RPBE run on Mg2PtZn (110) surface (Fm-3m, no. 225) finished: Ead of H using RPBE = -0.14 eV, CO adsorption energy (RPBE) = -0.73 eV, difference in adsorption energy (H minus CO) calculated with the RPBE functional = 0.59 eV
RPBE run on Mg2PtSi (11-20) surface (P63/mmc, no. 194) finished: Ead of H using RPBE = -0.13 eV
RPBE run on MgCu4In (100) surface (F-43m, no. 216) finished: Ead of H using RPBE = -0.18 eV, CH3 adsorption energy (RPBE) = 0.98 eV, difference in adsorption energy (H minus CH3) calculated with the RPBE functional = -1.17 eV
RPBE run on LaNiGa2 (131) surface (Cmmm, no. 65) finished: Ead of H using RPBE = -0.39 eV, Ead of O using RPBE = -1.78 eV, difference in energy of adsorption (H minus O) at the GGA-RPBE level = 1.39 eV
RPBE run on TmZrSb (001) surface (I4/mmm, no. 139) finished: Ead of H using RPBE = -0.21 eV, Ead of N using RPBE = 0.23 eV, difference in energy of adsorption (H minus N) at the GGA-RPBE level = -0.45 eV
RPBE run on V4ZnGe3 (101) surface (I4/mcm, no. 140) finished: Ead of H using RPBE = -0.48 eV, Ead of N using RPBE = -1.12 eV, difference in energy of adsorption (H minus N) at the GGA-RPBE level = 0.64 eV
RPBE run on Cu3Ga (0001) surface (P63/mmc, no. 194) (remark: relaxed again to a volume 8% larger than its try's) finished: Ead of H using RPBE = -0.09 eV, CH3 adsorption energy (RPBE) = 1.36 eV, difference in adsorption energy (H minus CH3) calculated with the RPBE functional = -1.46 eV
RPBE run on NdIr4B4 (100) surface (P42/n, no. 86) finished: Ead of H using RPBE = -0.34 eV, CH3 adsorption energy (RPBE) = 0.20 eV, difference in adsorption energy (H minus CH3) calculated with the RPBE functional = -0.54 eV
RPBE run on Nb4N5 (001) surface (I4/m, no. 87) finished: Ead of H using RPBE = 0.02 eV
RPBE run on YbPtSi (Pnma), (101) surface finished: Ead of H using RPBE = -0.27 eV, CH3 adsorption energy (RPBE) = 0.68 eV, difference in adsorption energy (H minus CH3) calculated with the RPBE functional = -0.95 eV
RPBE run on ordered MgPtGe0.5Si0.5 (100) surface (P21/m, no. 11) finished: Ead of H using RPBE = -0.10 eV, CH3 adsorption energy (RPBE) = 0.91 eV, difference in adsorption energy (H minus CH3) calculated with the RPBE functional = -1.01 eV
RPBE run on Mn3GaC (Pm-3m), (100) surface finished: Ead of H using RPBE = -0.25 eV, CH3 adsorption energy (RPBE) = 0.82 eV, difference in adsorption energy (H minus CH3) calculated with the RPBE functional = -1.06 eV
RPBE run on DyRh4B4 (P42/nmc), (001) surface finished: Ead of H using RPBE = -0.29 eV, CH3 adsorption energy (RPBE) = 0.69 eV, difference in adsorption energy (H minus CH3) calculated with the RPBE functional = -0.98 eV
RPBE run on Rh2GeBi (100) surface (P21/c, no. 14) finished: Ead of H using RPBE = 0.05 eV, CH3 adsorption energy (RPBE) = 1.33 eV, difference in adsorption energy (H minus CH3) calculated with the RPBE functional = -1.28 eV
RPBE run on RhIrP (111) surface (F-43m, no. 216) finished: Ead of H using RPBE = -0.13 eV, Ead of S using RPBE = -0.85 eV, difference in energy of adsorption (H minus S) at the GGA-RPBE level = 0.72 eV
RPBE run on Hf2Te (001) surface (C2/m, no. 12) finished: Ead of H using RPBE = -0.55 eV, OH adsorption energy (RPBE) = -1.59 eV, difference in adsorption energy (H minus OH) calculated with the RPBE functional = 1.04 eV
RPBE run on ZrCuSi2 (102) surface (P4/nmm, no. 129) finished: Ead of H using RPBE = -0.50 eV
RPBE run on Ni2Cu2Al (001) surface (I4/mmm, no. 139) finished: Ead of H using RPBE = 0.06 eV, CO adsorption energy (RPBE) = -0.60 eV, difference in adsorption energy (H minus CO) calculated with the RPBE functional = 0.66 eV
RPBE run on Zr5Te4 (110) surface (I4/m, no. 87) finished: Ead of H using RPBE = -0.41 eV
RPBE run on PdBi2 (P-3m1), (0001) surface finished: Ead of H using RPBE = 0.35 eV, CO adsorption energy (RPBE) = -0.01 eV, difference in adsorption energy (H minus CO) calculated with the RPBE functional = 0.37 eV
RPBE run on CrFeP2 (110) surface (Pmc21, no. 26) finished: Ead of H using RPBE = -0.24 eV
RPBE run on Tl2Mo9S11 (01-12) surface (R-3c, no. 167) finished: Ead of H using RPBE = 0.40 eV
RPBE run on NpPd2Si2 (101) surface (I4/mmm, no. 139) finished: Ead of H using RPBE = -0.43 eV, CO adsorption energy (RPBE) = -1.42 eV, difference in adsorption energy (H minus CO) calculated with the RPBE functional = 0.99 eV
RPBE run on ThNiCuGe2 (P4/nmm), (001) surface finished: Ead of H using RPBE = -0.51 eV, CH3 adsorption energy (RPBE) = 0.27 eV, difference in adsorption energy (H minus CH3) calculated with the RPBE functional = -0.79 eV
RPBE run on La2Pt2InPbGe2 (105) surface (Immm, no. 71) finished: Ead of H using RPBE = -0.08 eV, CH3 adsorption energy (RPBE) = 0.71 eV, difference in adsorption energy (H minus CH3) calculated with the RPBE functional = -0.79 eV
RPBE run on ZrCuSi (210) surface (Pnma, no. 62) finished: Ead of H using RPBE = -0.41 eV
RPBE run on UPt3 (0001) surface (P63/mmc, no. 194) finished: Ead of H using RPBE = -0.15 eV, CO adsorption energy (RPBE) = -0.73 eV, difference in adsorption energy (H minus CO) calculated with the RPBE functional = 0.59 eV
RPBE run on NdNiC2 (111) surface (Amm2, no. 38) finished: Ead of H using RPBE = -1.12 eV, Ead of N using RPBE = -0.65 eV, difference in energy of adsorption (H minus N) at the GGA-RPBE level = -0.48 eV
RPBE run on Cu2Ga (11-21) surface (P-62m, no. 189) (remark: relaxed again to a volume 8% larger than its try's) finished: Ead of H using RPBE = 0.16 eV, CH3 adsorption energy (RPBE) = 0.80 eV, difference in adsorption energy (H minus CH3) calculated with the RPBE functional = -0.64 eV
RPBE run on Gd3Rh4As4 (001) surface (Pmmm, no. 47) finished: Ead of H using RPBE = -0.12 eV, CH3 adsorption energy (RPBE) = 0.69 eV, difference in adsorption energy (H minus CH3) calculated with the RPBE functional = -0.81 eV
RPBE run on ScTiN2 (R-3m), (10-14) surface finished: Ead of H using RPBE = 0.57 eV
RPBE run on LaPtGa (101) surface (Pnma, no. 62) finished: Ead of H using RPBE = -0.35 eV